DFT results

| Crystal | Case | Functional | Remark | Result |
|---|---|---|---|---|
| amorphous In-Ga-Zn oxide (In:Ga:Zn = 1:2:1) | O atom (bonded to 3 Ga; 2.94 Å from the defect) at an O vacancy holding one H (charge -1; as H on metal; the missing O was bonded to 3 Ga; nearest metals Ga at 1.4 Å, Zn at 2.0 Å, Ga at 2.3 Å, Zn at 3.0 Å and Ga at 3.2 Å) | r²SCAN | such values missed their lab check; a learned potential made the glass; metals trap two of the electrons, and in HSE06 such forms are almost never as stable as charge +1 | quadrupole coupling C_Q of ¹⁷O 5.49 MHz; field-gradient asymmetry η 0.55 |
| the gas-phase dissociative ionization e⁻ + Si(NH2)(NMe2) → Si(NMe2) + NH2⁺ + 2 e⁻ | - | r2SCAN-D4//ωB97X-D3(BJ) | not checked against measurements | thermochemical threshold energy at 0 K 15.06 eV |
| InGaZnO$_{4}$ (amorphous, quench rate = 270 K/ps) | O atom (bonded to 2 In and 2 Ga at 1.90 to 2.30 Å), quenched, defect-free, sample ID 5 | LAK on r2SCAN geometries | such values missed their lab check; a learned potential made the glass | quadrupole coupling C_Q of ¹⁷O -1.13 MHz |
| Si(100) 2×1 with both atoms of every dimer bearing one F | etch step (*Si)SiF3 + *Si-F → *Si + *Si + SiF4(g) (SiF4 leaving, with a neighbour's F; once the site has reacted with 2 F2), in-plane supercell area: 1.18 nm2 | HSE06-D3(BJ)//r2SCAN+rVV10 with a ωB97M-V cluster correction | r2SCAN+rVV10 missed its lab check on desorption | reaction energy (to the separated products) 1.03 eV; desorption energy of the gaseous product 0.37 eV |
| OH-terminated amorphous SiO$_{2}$ (4.1 OH/nm²) | reaction O-SiHMe2* + H2O → O-SiMe2(OH)* + H2 (co-reactant's ligand exchange; following O-H* + SiH2Me2 → O-SiHMe2* + H2; the grafted Si is bonded to one O of the surface), 1.45 nm² simulation cell | RPBE//r2SCAN+rVV10 | not checked against measurements; one patch of a glass that a learned potential made | adsorption energy before reaction (negative if bound) -0.26 eV; reaction energy (from the separated reactants to the separated products) -0.99 eV; reaction energy (from the separated reactants to the separated products, at the best site found) -0.99 eV; reaction energy (from the separated reactants to the adsorbed products, before desorption) -0.96 eV; desorption energy of the gaseous product -0.03 eV |
| clean Si(001)-2x1 | reaction BH3(g) → BH2* + H* (dissociative adsorption; BH2 goes to the Sb atom and H to the Si atom) at the two atoms of one dimer (bare Si and bare Sb), 2.36 nm² simulation cell | HSE06-D3(BJ)//r2SCAN+rVV10 | not checked against measurements; other bonds change too | reaction energy (from the separated reactants to the product) -1.48 eV |
| gaseous HfCp(OMe)2 | name: (cyclopentadienyl)dimethoxohafnium | r2SCAN-D4//ωB97X-D3(BJ) | not checked against measurements; more diffuse functions might bind the anion more; the ion is at best metastable | adiabatic electron affinity -0.01 eV; anion vertical detachment energy 0.03 eV |
| scission of SiCl$_{2}$F$_{2}$* into SiCl$_{2}$F* and F* on the (100) face of the δ phase of Ni$_{2}$Si terminated by Ni (axes b < a < c) | - | rev-vdW-DF2 | this method missed its lab check; the path may rise further; only an estimate, as no saddle converged; further bonds break past the saddle | activation barrier from the adsorbed reactant 0.10 eV; energy of the transition state relative to the gas-phase reactant -0.65 eV |
| amorphous In-Ga-Zn oxide (In:Ga:Zn = 2:1:2) | O atom (bonded to 2 In and 2 Zn at 1.94 to 2.20 Å), defect-free, quenched sample 3 | HSE06 on r2SCAN geometries | such values missed their lab check; a learned potential made the glass | quadrupole coupling C_Q of ¹⁷O -0.77 MHz |
| F adatoms on the mixed Ru–Si-terminated (110) surface of CsCl-type RuSi | periodic surface cell of 0.97 square nanometres | optB88-vdW//rev-vdW-DF2 | not checked against measurements | mean formation energy per adsorbate (1.0 per nm², against F2(g)) -3.69 eV; mean formation energy per adsorbate (4.1 per nm², against F2(g)) -3.59 eV; mean formation energy per adsorbate (6.2 per nm², against F2(g)) -3.55 eV; mean formation energy per adsorbate (8.2 per nm², against F2(g)) -3.50 eV |
| a-WO$_{3}$ with 4.1 OH/nm² (W native oxide model) | reaction O-H* + Ru(EtCp)2 → O-Ru(EtCp)* + EtCpH (Ru(EtCp)2 = bis(ethylcyclopentadienyl)ruthenium) at a full inhibitor layer of butylphosphonic acid (bound by BuPO3H2 + OH* → PC4H10O3* + H2O; 1.4 per nm²), less one molecule per cell,, in-plane cell area 1.46 nm², pressure of the gas 10 Pa | transition-state theory on optB88-vdW//r2SCAN+rVV10 | not checked against measurements; from a constrained structure, not a true saddle; one patch of a glass that a learned potential made; with estimated vibrations | Arrhenius activation energy of the reaction from the adsorbed state (250 °C) 1.07 eV; log10 of the rate constant of the reaction from the adsorbed state in s⁻¹ (250 °C) 2.9; log10 of the reverse rate constant in s⁻¹ (250 °C) 12.2; log10 of the reaction probability per collision (250 °C) -2.0 |
| polar o-Hf$_{0.5}$Zr$_{0.5}$O$_{2}$ with 6.25% of the cations replaced by Pb and 3.12% of the O sites left vacant as compensation | cell and ions relaxed to zero stress, single Hf$_{15}$Zr$_{15}$Pb$_{2}$O$_{62}$ SQS cell, single-domain state, 1 along the long axis, 3 along P measured from the fluorite phase | r2SCAN+rVV10 | not checked against measurements | elastic constant C44 87 GPa; elastic constant C55 84 GPa; elastic constant C66 109 GPa |
| hydroxylated m-ZrO$_{2}$($\bar{1}$11) slab carrying 4.5 bridging OH per nm² | reaction O-[C3H9Si]* + HfCl4 → O-HfCl3* + [C3H9Si]Cl at a full inhibitor layer of (dimethylamino)trimethylsilane (bound by SiMe3(NMe2) + H* → SiC3H9* + C2H7N; 3.0 per nm²), in-plane cell area 1.33 nm², pressure of the gas 10 Pa | transition-state theory on rev-vdW-DF2//r2SCAN+rVV10 | not checked against measurements; from a constrained structure, not a true saddle; the top may be a constrained point on the way into the layer; with estimated vibrations | Arrhenius activation energy of the reaction from the adsorbed state (250 °C) 1.03 eV; log10 of the rate constant of the reaction from the adsorbed state in s⁻¹ (250 °C) 2.7; log10 of the reverse rate constant in s⁻¹ (250 °C) 3.2; log10 of the reaction probability per collision (250 °C) -11.9 |
| solid Rh(C15H21Si) (C15H21Si has SMILES CC1=C(C)C(C[Si](C)(C)c2ccc[cH-]2)=C1C) | molecular crystal, P$\bar{1}$ symmetry, primitive-cell Z = 4, hypothetical structure with the Co analogue as template | PBE0-D4//rev-vdW-DF2 | the same calculation in rev-vdW-DF2 missed its lab check on differences between like compounds | static sublimation energy (no vibrations) 98.2 kJ/mol; sublimation enthalpy at 298 K (estimated as the static energy minus 2RT) 93.2 kJ/mol; D4 dispersion part of the static sublimation energy 106.9 kJ/mol |
| a-In-Zn-O (cation ratio In:Zn = 1:5) | In atom (neighbours O at 2.11, 2.17, 2.23 and 2.30 Å; H at 1.74 Å; nearest metal Zn at 3.05 Å; 1.74 Å from the defect) at an O vacancy holding two H (charge 0; as two H on metals; the missing O was bonded to 3 In; nearest metals In at 2.0 Å, In at 2.3 Å, In at 2.8 Å, Zn at 3.5 Å and Zn at 3.6 Å) | HSE06 ΔSCF on r2SCAN geometries | not checked against measurements; a learned potential made the glass | core-level In 3d binding-energy shift (relative to its element's mean in the defect-free film) 0.17 eV |
| oxidative attack of aqueous HO$_{2}$⁻ on the Ge–Si bond of the GeH$_{3}$–SiH$_{3}$ cluster model of SiGe | extra explicit H2O: 3, etchant: 1 mol/L, reaction type: multistep oxidation | DLPNO-CCSD(T)/CBS//B3LYP-D4 plus ωB97M-V/SMD solvation | this method missed its lab check | Gibbs energy of the reactant complex relative to the separated reactants (25 °C) 32.8 kJ/mol; Gibbs energy of the first transition state relative to the separated reactants (Si-O forms, 25 °C) 35.3 kJ/mol; Gibbs energy of the intermediate relative to the separated reactants (with the bond whole, 25 °C) 18.0 kJ/mol; Gibbs energy of the second transition state relative to the separated reactants (Ge-O forms, Ge-Si breaks, O-O breaks and H transfer, 25 °C) 37.8 kJ/mol; Gibbs energy of the product complex relative to the separated reactants (25 °C) -430.0 kJ/mol |
| coincidence interface of Al(111) with Al-terminated α-Al2O3(0001) | coincidence-site match of 3:1 surface cells, θ = 30°, Al$_{2}$O$_{3}$ strain 2.8%, 2.8% | RPBE | the same calculation in r2SCAN missed its lab check; an idealized interface | work of adhesion 0.50 J/m²; work of separation (each face keeping its interfacial atoms) 1.01 J/m² |
| H-covered 2×2 InP(001) surface | reaction SiH4(g) + H* → SiH3* + H2(g) (exchange with a surface group; the molecule's H atom bonds to the surface group's H atom, and the rest of the molecule stays on the surface) at a surface P atom, one H atom per surface dimer, 1.39 nm² supercell | RPBE//r2SCAN+rVV10 | not checked against measurements | activation barrier (from the adsorbed state) 1.50 eV; transition-state energy (relative to the separated reactants) 1.71 eV; reverse barrier (from the adsorbed products) 1.26 eV; overall barrier (largest rise from any state to a later one, desorption included) 1.71 eV |
| uncovered (0001) face of ruthenium | N atom (bonded to 2 H and C, and to Ru of the surface) of intact adsorbed BuNH2, adsorbate coverage of 0.99 per nm² | RPBE ΔSCF on r2SCAN+rVV10 geometries | its lab check passed, but had no case like this | core-level N 1s binding energy (from the Fermi level, calibrated to one measured line) 399.72 eV |
| aqueous reaction H2O2 + H16OSi10 (SMILES O[Si]12[SiH2][SiH]3[SiH2][SiH]([SiH2][SiH]([SiH2]3)[SiH2]1)[SiH2]2) → H2O + H16O2Si10 (SMILES O[Si]12O[SiH2][SiH]3[SiH2][SiH]([SiH2][SiH]([SiH2]3)[SiH2]1)[SiH2]2) | non-ionized species at 1 mol·L⁻¹ in pure water, solvent not modeled explicitly | DLPNO-CCSD(T)/CBS//B3LYP-D4 plus ωB97M-V/SMD solvation | checked against only a few measurements | Gibbs energy of reaction at 25 °C -504.8 kJ/mol |
| amorphous organosilicate dielectric (SiCOH) averaging 0.33 methyl groups per silicon atom (simulated as Si$_{30}$C$_{10}$O$_{55}$H$_{30}$) | one CO molecule, diffusion bottleneck in a single cell, its center 1.78 Å from the closest atom of the guest-free glass, closest contact d(O–H) = 2.46 Å | r2SCAN+rVV10 | the glass is a bond-switching model; the gas only turns or shifts at the saddle; the top is approximate, as no saddle converged | length of the hop over the barrier 0.1 Å; largest net move of an atom of the glass in the hop over the barrier 0.1 Å; barrier of that single hop from its shallower side (at coarser settings) 0.25 eV; barrier of that single hop from its deeper side (at coarser settings) 0.25 eV |
| MoO2I adsorbed on Mo(321) | - | RPBE//rev-vdW-DF2 | the same calculation in rev-vdW-DF2 missed its lab check on binding energies; some starts fell apart, so it may be short-lived | harmonic free energy of adsorption at 10 Pa (200 °C) -3.43 eV; harmonic free energy of adsorption at 10 Pa (300 °C) -3.12 eV; harmonic free energy of adsorption at 10 Pa (400 °C) -2.82 eV |
| monoclinic Ga$_{2}$O$_{3}$ | O vacancy, RTA at 300 K, 1×10²⁰ cm⁻³ defects in the +2 charge state, three-coordinate oxygen site bonded to two octahedral gallium atoms, without scattering by free carriers | r2SCAN + T-matrix and Boltzmann transport | this method missed its lab check on dopants that give free carriers; the defect's scattering is probably a little low; a lower structure may have been missed; this charge state may not be the stable one | phonon frequency (below which 50% of the heat is carried) 2.0 THz; phonon mean free path (below which 50% of the heat is carried) 61 nm |
| m-HfO$_{2}$ | $\mathrm{V_{O}}$–$\mathrm{Al_{Hf}}$ complex, charge 0, spin 1/2, on the O site with 3 Hf at a mean 2.08 Å, about C1 symmetry, nucleus: O with 1 Al at 1.84 Å and 2 Hf at 2.04 to 2.14 Å, 4.02 Å from the atom with the most spin | DD-PBE0 on HSE06 geometries | - | isotropic ¹⁷O hyperfine coupling a -11.4 MHz; axial ¹⁷O hyperfine coupling b (A∥ = a + 2b) -1.46 MHz; quadrupole coupling eQVzz/h of ¹⁷O -1.45 MHz; net spin on the atom (in its Voronoi cell) 0.026 electrons |